Simulation summary

HgSi$_8$S (R3m) by r²SCAN+rVV10 => compression modulus 90 GPa
ScGaO3 (C2/m), temperature: 300 by r2SCAN => κ$_L$ along c at 300 K (r2SCAN-BTE) 18.29 W/mK, increase in κ$_L$ from natural abundance to isotopically pure at 300 K in r2SCAN 1.01 %
ZrGeTe4 (Cmc21) by HSE06+D3 => net magnetic moment μ 0.00 μ_B/atom
Hf4BN3 (Pm-3m) by r2SCAN => intrinsic resistivity at 300 K 21.0 μΩ-cm
eta-phase (Nb$_3$Ni$_2$Si) by G₀W₀@r²SCAN => G0W0 electron lifetime at 2 eV 4.7 fs, hot-electron inelastic mean free path at 2 eV calculated with G0W0 1.1 nm, hot-electron inelastic mean free path at 5 eV calculated with G0W0 0.4 nm, quasihole lifetime at 2 eV from one-shot GW 4.5 fs, hole λ$_{inel}$ (2 eV, G₀W₀) 0.4 nm
Al$_2$SiSe (I-42d) by HSE06 => calculated minimum direct band gap 1.97 eV
GeV4Se8 (I-4m2) by r2SCAN => mean atomic volume 21.6 Å³/atom
Sc$_6$CN$_2$ (C2/m), element: Sc by r²SCAN, harmonic => one-dimensional root-mean-square displacement of scandium at 298 K from r2SCAN 0.069 Å
BaPbHf$_2$O$_6$ (R3) by HSE06 => net magnetic moment μ 0.00 μ_B/atom
MgCN$_2$ (magnesium cyanamide) (R-3m), carriers: electrons by HSE06 (remark: or more) => smallest HSE06 direct gap between the first and second conduction bands near the band edge 3 eV
Li$_2$C$_2$ (lithium carbide) (Immm) by HSE06 => calculated bandgap 4.68 eV
SrGa12O19 (P63mc) by HSE06 => calculated bandgap 4.02 eV
RbAgPS$_3$ (P-1) by r2SCAN => density 3.31 g/cm³, energy above the lowest-energy combination of other phases -21 meV per atom, cohesive energy (E$_{coh}$) 3.36 eV per atom
La$_5$P$_4$Te (Immm) by r²SCAN+rVV10 => net magnetic moment μ 0.00 μ_B/atom
BaNiIn2 (Cmcm), (130) surface, no spin by r2SCAN => work function Φ 3.29 eV
CdSnSb$_2$ (I-42d), temperature: 300 by Boltzmann equation in PET-MAD, on a structure that the potential relaxed and DFT didn't => coherence (tunnelling) conductivity normalised to total κ$_L$ at 300 K (BTE, MLIP force constants) 1.82 %, fractional four-phonon scattering rate Γ$_4$/Γ$_{tot}$ of heat-carrying phonons at 300 K from the Boltzmann transport equation (BTE) using an ML interatomic potential 15.3 %, phonon mean free path at 50% cumulative lattice thermal conductivity at 300 K (BTE, machine-learning potential) 221.2 nm, a-axis lattice thermal conductivity at 300 K (BTE, machine-learned potential) 7.15 W/mK, BTE-calculated LTC along the b axis at 300 K using a machine-learning force field (MLFF) 7.15 W/mK, lattice thermal conductivity along the c axis at 300 K (BTE, MLIP) 7.46 W/mK
LaYO$_2$(O$_2$) (Cm) by Boltzmann equation in r²SCAN => r2SCAN coherence fraction κ$_C$/(κ$_P$ + κ$_C$) at 300 K 2.12 %, κ$_L$,max/κ$_L$,min at 300 K (r2SCAN, BTE) 1.36, smallest principal value of the lattice thermal conductivity tensor at 300 K from the Boltzmann transport equation with r²SCAN 6.93 W/mK, average frequency-normalised phonon broadening at 300 K at the r2SCAN level 1.9 %, directionally averaged lattice thermal conductivity κ$_L$ at 300 K from the r2SCAN phonon BTE 8.51 W/mK
YMg$_2$Cr$_3$S$_8$ (R-3m) by r2SCAN => net magnetic moment μ 0.00 μ_B/atom
CdZn$_4$O$_5$ (P3m1) by HSE06 => κ$_L$ along the highest-κ$_L$ direction (BTE, HSE06, 300 K) 19.19 W/mK
Nb$_2$Pd$_3$Se$_8$ (Pbam) by AMSET without the carriers' screening of phonons (r²SCAN's bands fitted to HSE06's, with spin-orbit coupling) => Fröhlich scattering fraction for holes in the impurity-free crystal at 600 K 80 %, thermoelectric power factor (PF) anisotropy ratio, best/worst axis, with hole doping optimized for the best axis (AMSET, T = 600 K) 8.8, maximum p-type power factor along the best axis at 600 K from AMSET 41.0 μW/(cm K²), AMSET-predicted p-type electrical conductivity at a carrier density of 10¹⁹ cm⁻³ and T = 600 K 26 S/cm, AMSET carrier mobility at a p-type doping level of 10¹⁹ cm⁻³ and T = 600 K 16 cm² V⁻¹ s⁻¹
MgCu4In (F-43m) by phonons alone in r²SCAN, at 300 K => electron λ$_{mfp}$ (300 K, r2SCAN) 10.8 nm
Fe11Ti5O24 (P1) by r²SCAN+U with the gap of HSE06, with independent particles => film extinction coefficient at 248 nm 1.08, index of refraction of the film at 248 nm 2.46
α-gallium(III) oxide (R-3c) by r2SCAN => aa component of the lattice thermal conductivity tensor at 300 K (BTE with r2SCAN force constants) 14.20 W/mK, κ$_L$ along b at 300 K (r2SCAN, phonon BTE) 14.20 W/mK, κ$_L$ along c at 300 K (r2SCAN-BTE) 16.97 W/mK, r2SCAN BTE mean free path Λ$_{50}$ at 50% thermal conductivity accumulation at 300 K 60.3 nm, Tr(κ$_L$)/3 of the isotopically pure material at 300 K (BTE, r2SCAN functional) 15.24 W/mK, r2SCAN BTE 4ph share of heat-carrying phonon scattering at T = 300 K 5.0 % [lab value: Ga2O3 (β, C2/m): thermal conductivity 0.2 W/(cm K), thermal conductivity 21 W/(m K)]
Ti2CS (P63/mmc) by r2SCAN => bulk resistivity times mean free path, ρ$_{0λ}$ 29.4 10⁻¹⁶ Ω m², best-axis ρλ product 26.8 10⁻¹⁶ Ω m², ρλ along the worst axis 36.2 10⁻¹⁶ Ω m², majority-minus-minority spin polarisation of the current 0.00 %